{"formula": "cubic ordered In0.75Ga0.25N", "sg": "P-43m, No. 215", "xc": "DFT (r2SCAN)", "directionally averaged lattice thermal conductivity κ_L at 300 K [W/m·K]": 74.83, "average κ_L at 300 K (isotopically pure) [W/m·K]": 76.38}
{"formula": "trigonal ordered YIn1.5Ga1.5N4", "sg": "P3m1, No. 156", "xc": "DFT (PBEsol)", "remark": "without LO-TO splitting", "highest optical phonon frequency at Γ [1/cm]": 701}
{"formula": "orthorhombic BaCaBeSb2", "sg": "Cmc2_1, No. 36", "case": "at 1 GPa", "xc": "hybrid DFT (HSE06)", "theoretical bandgap [eV]": 0.6}
{"formula": "tetragonal Rb2SrMgBi2", "sg": "P-4m2, No. 115", "xc": "AM05", "average volume per atom [Å³ per atom]": 41}